crystal & system & theory & remark & O 1s binding energy shift relative to defect-free bulk in the initial-state approximation (single atom 3.3 Å from the defect centre) [eV] & initial-state chemical shift of the O 1s binding energy with respect to the defect-free host, averaged over 2 atoms located 4.4 Å from the center of the defect [eV] \\
\hline
monoclinic Ga$_2$O$_3$ & pair made of hydrogen in an interstitial position and the oxygen self-interstitial (H$_{i}$–O$_{i}$), charge -1 & DFT (r2SCAN) & such values missed their lab check & -0.14 & -0.72 \\